First-principles data

formula; symmetry; case; theory; remark; result
monoclinic zirconium oxide; P2_1/c; oxygen-site vacancy paired with tantalum incorporated on the zirconium sublattice; hybrid DFT (HSE06); -; association energy (energy released on pairing) for Fermi level at the conduction band minimum 0.82 eV
theta-aluminium oxide; C2/m; oxygen-site vacancy paired with silicon incorporated on the aluminum sublattice; DFT (r2SCAN); Si_Al–v_O(+3) is lower with its parts further apart; association energy (energy released on pairing) for Si(Al)• + V(O)•• → (Si(Al)-V(O))••• -1.17 eV
diamond (carbon); -; substitutional phosphorus impurity paired with a substitutional arsenic impurity; hybrid DFT (HSE06); -; association energy (energy released on pairing) for Fermi level in the middle of the gap -2.92 eV
β-gallia; C2/m; oxygen-site vacancy paired with zirconium incorporated on the gallium sublattice; hybrid DFT (HSE06); -; "association energy (energy released on pairing) for Fermi level at the conduction band minimum -0.40 eV; association energy (energy released on pairing) for neutral defects -0.40 eV"
rhombohedral lanthanum aluminum oxide; R-3c; hydrogen interstitial paired with silicon incorporated on the aluminum sublattice; DFT (r2SCAN); -; association energy (energy released on pairing) for Si(Al)• + H(i)′ → (Si(Al)-H(i))× 0.14 eV
m-hafnium dioxide; -; oxygen self-interstitial paired with the hydrogen interstitial; hybrid DFT (HSE06); -; association energy (energy released on pairing) for H(i)• + O(i)•• → (H(i)-O(i))••• -0.25 eV